We ran r2SCAN meta-GGA on BeCN2 (space group #57) and found that its ρ is 2.19 g/cm³, its energy relative to competing phases is 5 meV atom⁻¹ and its energy of cohesion is 5.84 eV/atom.
When L21 ScPd2Ga is calculated with r2SCAN meta-GGA, the ρ is 8.55 g/cm³, the energy relative to competing phases is -12 meV atom⁻¹, the energy of cohesion is 4.65 eV/atom and the density of states at the Fermi level is 0.47 per eV per atom.
We ran r2SCAN meta-GGA on NaBaCu (space group #164) and found that its ρ is 3.20 g/cm³, its energy relative to competing phases is 23 meV atom⁻¹, its energy of cohesion is 2.34 eV/atom and its density of states at the Fermi level is 0.62 per eV per atom.
When Al3BO6 (space group #2) is calculated with r2SCAN meta-GGA, the ρ is 3.79 g/cm³, the energy relative to competing phases is 119 meV atom⁻¹ and the energy of cohesion is 6.43 eV/atom.